Computed values

gaseous MoCl3I, name: trichloroiodomolybdenum
functional: CCSD(T)//ωB97X-D3(BJ)
remark: not checked against measurements; probably a little low, as the bonds to iodine come out too short
vertical electron affinity: 2.07 eV
anion vertical detachment energy: 3.42 eV

gaseous NbI5, name: niobium pentaiodide
functional: r2SCAN-D4//ωB97X-D3(BJ)
remark: not checked against measurements; probably a little low, as the bonds to iodine come out too short
vertical electron affinity: 2.97 eV
anion vertical detachment energy: 3.16 eV

gaseous MoHF, name: fluorohydridomolybdenum
functional: CCSD(T)//ωB97X-D3(BJ)
remark: not checked against measurements; spin-contaminated
vertical electron affinity: 0.72 eV